Computed values

- O-vacancy defect in a-In-Ga-Zn-O of metal composition In:Ga:Zn = 5:1:6 (atomic), EF − E_CBM = 0, Δμ = 0 with respect to ½O₂: HSE06 (remark: a learned potential made the glass; not checked against measurements) spread (σ) between samples of the lowest formation energy plus long-range migration barrier, charge +2 0.30 eV
- decomposition of chemisorbed or physisorbed SiHF to surface-bound SiF and H on Co/Si-terminated CoSi(100): rev-vdW-DF2 (remark: this method missed its lab check) reaction barrier measured from the adsorbed reactant 0.21 eV
- thermal atomic layer deposition of WSi₂ from WCl₅ followed by SiH₂I₂ on the Si-terminated (112) surface of tetragonal WSi₂, doses: 10 Pa for 2 s then 100 Pa for 10 s, with 5 s purges: a mean-field microkinetic model on rev-vdW-DF2 (worse than guessing on published processes) (remark: this model missed its lab check; some by-products' volatility is assumed; saturation is unsure, as dense layers rebuild the surface; no growth of WSi2; that may be false, as this functional puts deposition too far uphill) net growth per cycle (GPC) of Si at 300 °C 0.00 atoms/nm², net growth per cycle (GPC) of W at 300 °C 0.00 atoms/nm²
- step in which adsorbed CHCHCHCHCH and adsorbed O react to give adsorbed CHCHCHCCH and adsorbed OH on Cu(111): RPBE//rev-vdW-DF2 (remark: not checked against measurements) reaction energy with each species adsorbed separately -0.25 eV
- monoclinic hafnia, carbon–hydrogen complex (C_O–Hᵢ), O site with Hf coordination number 3 and average bond distance 2.08 Å, supercell moment 0 μB for charge +3, 1 μB for charge +2, metastable atomic arrangement for charge +2: r2SCAN (remark: it has rearranged away from the named sites; one charge is never the lowest (negative U); the host also self-traps holes; such energies were too low in their lab check) vertical photoluminescence energy for hole capture at charge +2 2.66 eV
- a shorted capacitor of wurtzite AlN (0001) between MoSi2(110) electrodes, 8 cation planes thick, tetragonal MoSi2 strained to fit the film, abrupt single-domain model, polarized from bottom to top, with one N moved from the film's outermost layer into the electrode at the top interface, one per 75 Å², neutral cell, planes counted from the interface that the polarization points away from: r2SCAN+rVV10 (remark: not checked against measurements; an electrode reconstructed) band shift due to the defect at cation plane 7, relative to EF -0.37 eV, band shift due to the defect at cation plane 8, relative to EF -0.17 eV
- gas-phase oxidative addition of SiH₄ to CoCl₂ to form CoH(SiH₃)Cl₂: transition-state theory with Eckart tunneling on ωB97M-V//ωB97X-D3(BJ) (remark: this method missed its lab check on rates; a lower saddle may exist; part of the path wasn't followed, so the barrier may be higher; needs a change of spin, so may be far slower; may be far slower at low pressure; a path in another spin may be far faster) log10 of the reaction probability per collision (100 °C, sextet path, high-pressure limit) -60.2, log10 of the reaction probability per collision (200 °C, sextet path, high-pressure limit) -48.0, log10 of the reaction probability per collision (300 °C, sextet path, high-pressure limit) -39.9, log10 of the reaction probability per collision (400 °C, sextet path, high-pressure limit) -34.2
- P_Cu substitutional defect at the (112) symmetric [11̄0]-tilt grain boundary in θ-CuAl₂, Γ = 1/0.83 atoms/nm²: r2SCAN (remark: not checked against measurements) energy of the solute at its most stable segregation site minus that on a substitutional site in bulk CuAl₂ -0.15 eV
- amorphous phase of In-Ga-Zn-O with 1:3:2 cation stoichiometry, O atom (bonded to 1 In, 1 Ga and 1 Zn; 3.66 Å from the defect) at interstitial H (charge +1; as a hydroxyl; nearest metals Ga at 2.4 Å, Zn at 2.5 Å, Ga at 2.9 Å, In at 3.0 Å and In at 3.0 Å): HSE06 on r2SCAN geometries (remark: such values missed their lab check; a learned potential made the glass) oxygen-17 quadrupolar coupling C_Q 5.43 MHz
- amorphous phase of In-Ga-Zn-O with 2:1:3 cation stoichiometry, O atom (bonded to 1 In, 1 Ga and 1 Zn; 3.24 Å from the defect) at an O vacancy holding one H (charge +1; as H on metal; the missing O was bonded to 2 In, 1 Ga and 1 Zn; nearest metals In at 2.1 Å, In at 2.3 Å, Ga at 2.3 Å, Zn at 3.0 Å and Zn at 3.4 Å): HSE06 on r2SCAN geometries (remark: such values missed their lab check; a learned potential made the glass) oxygen-17 quadrupolar coupling C_Q 4.73 MHz
- bare (100) face of TiN, tricarbonyl(cycloheptatriene)molybdenum adsorbed on a full inhibitor layer of butanethiol (bound by BuSH → C4H9S* + ½ H2; 5.6 per nm²), less one molecule per cell,, lateral cell area 1.78 nm², under 10 Pa of gas: transition-state theory on rev-vdW-DF2//r2SCAN+rVV10 (remark: not checked against measurements; the reference layer relaxed to a lower form; with estimated vibrations) log10 of the equilibrium site occupancy (fraction of sites) by the intact molecule at 250 °C, neglecting reactions -10.1
- amorphous ternary oxide containing indium and zinc in a mole ratio of 1 to 2, In atom (bonded to 5 O and 1 H; to 5 O without the defect; 2.12 Å from the defect) at an O vacancy holding one H (charge +1; as H on metal; the missing O was bonded to 2 In and 2 Zn; nearest metals Zn at 2.0 Å, Zn at 2.1 Å, In at 2.1 Å, In at 2.4 Å and Zn at 3.4 Å): LAK on r2SCAN geometries (remark: such values missed their lab check, which had only other elements; a learned potential made the glass; the sign means little, as η is near 1) ¹¹⁵In quadrupolar coupling constant C_Q -192 MHz
- amorphous InGaZnO4 (cooled at 3 K/ps), In atom (with a share of the trapped electrons; neighbours O at 2.14, 2.22 and 2.39 Å; nearest metal Ga at 3.22 Å; 4.11 Å from the defect) at interstitial H (charge -1; as a hydroxyl; nearest metals Ga at 2.3 Å, Ga at 2.5 Å, In at 2.7 Å, In at 2.9 Å and Ga at 2.9 Å): r2SCAN (remark: not checked against measurements; a learned potential made the glass; it may ionize in a larger cell; metals trap two of the electrons, and in HSE06 such forms are almost never as stable as charge +1; includes a lasting rearrangement of the glass; without the cell's charged background, about 0.2 eV higher per unit of positive charge; with the core hole its sign may differ) initial-state In 1s core-level binding energy shift relative to the In average in the defect-free film -0.10 eV, change in the atom's initial-state In 1s binding energy on introducing the defect -0.25 eV
- near-interface Si_In in an a-HfO₂/a-In₂O₃ stack, distance from interface 1 into the amorphous In₂O₃: 3.1 Å: HISS (remark: one site in one model; a metastable level in HSE06; includes a wider rearrangement of the stack; the same calculation in HSE06 missed its lab check) (+2/+1) charge transition level above the a-In₂O₃ VBM 1.18 eV
- oxygen interstitial defect in a-In-Ga-O, In/Ga = 1/1, peroxide-type site, coordination in charge state 0: O_a (Ga 1.90 Å, In 2.43 Å), O_b (In 2.12 Å, In 2.14 Å), Fermi level: CBM, reference: ½O₂: HSE06 (remark: a learned potential made the glass; not checked against measurements, and a related check on crystals missed; a single hole may be bound too weakly; one site in one model) E^f (q = -1) 0.71 eV
- gallium(III) nitride (GaN), phosphorus–fluorine complex (P_N–Fᵢ), charge +1, atom: F with 1 P at 1.68 Å and 1 Ga at 1.94 Å, part of the defect: r2SCAN ground-state q_Bader(F) -0.86 e
- amorphous ternary oxide containing gallium and zinc in a mole ratio of 1 to 1, Zn atom (neighbours O at 1.87, 1.96, 2.01 and 2.07 Å; nearest metal Ga at 2.76 Å; 3.25 Å from the defect) at interstitial H (charge 0; as H on metal; nearest metals Zn at 1.8 Å, Zn at 1.9 Å, Zn at 3.0 Å, Ga at 3.2 Å and Zn at 3.3 Å): r2SCAN (remark: a learned potential made the glass; the structure isn't a minimum in HSE06; the isotropic part lacks core polarization; this form is never the stable one in HSE06) zinc-67 isotropic hyperfine constant -4.5 MHz, smallest-magnitude ⁶⁷Zn A-tensor principal component -3.3 MHz, zinc-67 principal hyperfine parameter A of intermediate magnitude -4.4 MHz, ⁶⁷Zn HFC tensor principal value of greatest magnitude -5.8 MHz
- gas-phase dissociative electron attachment e⁻ + CoMe(CO) → Co(CO) + CH3⁻: ωB97M-V//ωB97X-D3(BJ) (remark: not checked against measurements; spin-contaminated) 0 K thermochemical threshold energy 2.75 eV
- (110) ZnF₂, reaction Zn(acac)* + F* → Zn vacancy + ZnF(acac)(g) at a top Zn atom (originally bonded to 5 F), 1.65 nm² surface cell: r2SCAN+rVV10 (remark: not checked against measurements) energy to desorb the etch product 3.93 eV
- aqueous conversion of [As(C3H3O4)(OH)2] (trigonal pyramidal, singlet, ligand bound by 1 carboxyl O, protonated at carboxyl O) to [As(C3H2O4)(OH)] (trigonal pyramidal, singlet, ligand bound by 2 carboxyl O), balanced by liquid water; ligand, in any protonation state: malonate: r2SCAN-D4/SMD//B3LYP-D4 with no outer waters (remark: not checked against measurements) ΔG° at 25 °C 16.2 kJ/mol
- gaseous GeMe2(OMe), name: methoxodimethylgermanium: ωB97M-V//ωB97X-D3(BJ) (remark: not checked against measurements) IP_vert 7.43 eV, adiabatic ionization energy 6.29 eV, vertical electron affinity EA_v 0.78 eV, electron affinity E(optimized neutral) − E(optimized anion) 1.56 eV, anion VDE 2.07 eV
- amorphous ternary oxide containing indium and gallium in a mole ratio of 3 to 1, In atom (bonded to 5 O at 2.07 to 2.19 Å), defect-free quenched configuration #3: LAK on r2SCAN geometries (remark: such values missed their lab check, which had only other elements; a learned potential made the glass) ¹¹⁵In quadrupolar coupling constant C_Q 252 MHz
- a free-standing (011) film of 8 cation layers cut from non-polar orthorhombic (Pbcn) ZrO2, indexed on a 5.0 × 5.6 × 5.2 Å cell, with 2 H2O taken up on each face per 38 Å² cell: r2SCAN on r2SCAN+rVV10 geometries (remark: not checked against measurements; the Pbcn crystal isn't quite a minimum; it may have no barrier to the lower form; sensitive to the arrangement of H; only metastable) absolute vacuum-level difference between the two surfaces 0.00 eV
- C solute atom in the [001]-tilt Σ5 (210) symmetric grain boundary of bcc Nb, Γ = 1/0.98 atoms/nm²: RPBE (remark: the same calculation in r2SCAN missed its lab check) E_seg,min (from a bulk Nb interstitial site, negative if bound) -0.76 eV